Simulation summary

Calculations on V_Al in Al5Mo in R-3c with r2SCAN meta-GGA (remark: not checked against measurements) yield a migration volume along c of 2.4 Å3, a ν* (Vineyard), ∥ c of 4.7 THz and an unstable-mode frequency (magnitude) at the saddle point for diffusion along [001] of 3.8 THz.
Calculations on the reaction CH3C(CH2)CHC(CH3)CH2O* → dmpd* + O* on Ru(10-11) (dmpd: 2,4-dimethylpentadienyl) with optB88-vdW//rev-vdW-DF2 (remark: not checked against measurements) yield a reaction energy for separately adsorbed reactants and products of -1.13 eV.
With rev-vdW-DF2, we obtain for solid Ru(C11H16)(acac)2 (C11H16 has SMILES CC1=CCC2CC1CC=C2C) (molecular crystal, space group C2/c, 4 formula units per primitive cell) an average Ru–O bond length of 2.073 Å, an average Ru–C bond length of 2.210 Å, a closest intermolecular C···H contact of 2.70 Å, a closest intermolecular H···H contact of 2.14 Å and a closest intermolecular C···C contact of 3.46 Å.
With transition-state theory on r2SCAN+rVV10, we obtain for the reaction SiHCl* → Si* + HCl(g) (elimination from an adsorbed fragment; the group's Cl leaves with one of its own H atoms) bridging neighbouring atoms of two dimers in one row (Ge and Ge) on otherwise H-covered Si(001)-2×1, with its top layer of Ge (2.36 nm² cell) (remark: not checked against measurements) a log10 of k in 1/s for the activated step at a temperature of 400 °C of -6.8, a log10 of k in 1/s for the activated step at a temperature of 600 °C of -2.0, a log10 of k in 1/s for the activated step at a temperature of 800 °C of 1.0 and a log10 of k in 1/s for the activated step at a temperature of 1000 °C of 3.1.
With HSE06 ΔSCF on r2SCAN+rVV10 geometries, we obtain for a Ga atom (in CH3Ga; bonded to C, and to 2 O of the surface) of the adsorbed product of the step O-H* + O-GaMe2* → (O)2GaMe* + CH4 (earlier: GaMe3 binds at O-H and loses Me as CH4) on non-crystalline SiO2 carrying 4.1 OH per nm² of surface (adsorption density 0.69 nm⁻²) (remark: not checked against measurements; one small patch, and a learned potential made the glass; the surface is metastable, as it has a lower form; the product may have lower forms) a Ga 2p3/2 binding energy shift relative to Ga bonded to 3 C in gas-phase trimethylgallium of 1.19 eV.
Calculations on one additional O atom incorporated in an amorphous Ta4N matrix (most favorable site in a single supercell, 2.02, 2.05, 2.09 and 2.14 Å from nearby Ta atoms, zero-point energy not included) with PBEsol on rescaled r2SCAN geometries (remark: not checked against measurements; a most stable site has a host atom moved to another place, and a lower one may have been missed; a learned potential made the glass) yield an E_sol (most stable site, per atom, vs. triplet O2 gas) of -4.13 eV.
With HSE06 hybrid DFT, we obtain for O vacancy decorated with 2 H atoms near the amorphous Al2O3/amorphous InGaZnO4 interface (0.7 Å deep in a-InGaZnO4, measured from interface 2) (remark: one site in one model; not checked against measurements) an Eb relative to 2 free H atoms (positive if bound), at fixed charge q = +1 of 4.52 eV and an Eb relative to 2 free H atoms (positive if bound), at fixed charge q = 0 of 4.94 eV.
Calculations on Ti_Si in 4H-silicon carbide (polytype 4H, quasicubic silicon lattice site, 1×10^20 charge-neutral defects per cm³) with HSE06 (partly with r2SCAN force constants) + T-matrix and Boltzmann transport (remark: the same calculation in r2SCAN missed its lab check; from a small supercell, whose images affect the defect strongly) yield an avg. phonon-defect relaxation rate 1/τ_def (f = 2 THz) of 0.21 ns⁻¹, an avg. phonon-defect relaxation rate 1/τ_def (f = 3 THz) of 1.2 ns⁻¹, an avg. phonon-defect relaxation rate 1/τ_def (f = 4 THz) of 5.3 ns⁻¹, an avg. phonon-defect relaxation rate 1/τ_def (f = 6 THz) of 140 ns⁻¹, an avg. phonon-defect relaxation rate 1/τ_def (f = 8 THz) of 120 ns⁻¹ and an avg. phonon-defect relaxation rate 1/τ_def (f = 12 THz) of 54 ns⁻¹.